PET-OMat-S (machine-learned potential) run on MgScMoO4 (Imma) (remark: doubtful: it relaxed to a cell whose proportions differ from the given one's by over 8%) finished: shear modulus (Hill average) = 52.29 GPa, Young's modulus (Hill average) = 139.6 GPa, Poisson's ratio (Hill average) = 0.335
EAM (force field) run on Ag₅Cu₃ (R3m) finished: shear modulus (Hill average) = 41.54 GPa, Young's modulus (Hill average) = 112.5 GPa, elastic constant C11 = 211.7 GPa, elastic constant C12 = 104.5 GPa, elastic constant C13 = 83.98 GPa, elastic constant C33 = 192.3 GPa
HSE06 hybrid DFT run on FrAgSnCl₆ (P312) finished: shear modulus (Hill average) = 3.81 GPa, Young's modulus (Hill average) = 10.36 GPa, elastic constant C11 = 20.77 GPa, elastic constant C12 = 13.22 GPa, elastic constant C13 = 7.97 GPa, elastic constant C33 = 14.67 GPa
EAM (force field) run on NiAg₂Al₅ (R3m) finished: shear modulus (Hill average) = 32.37 GPa, Young's modulus (Hill average) = 87.62 GPa, elastic constant C11 = 157.8 GPa, elastic constant C12 = 83.28 GPa, elastic constant C13 = 72.02 GPa, elastic constant C33 = 132.4 GPa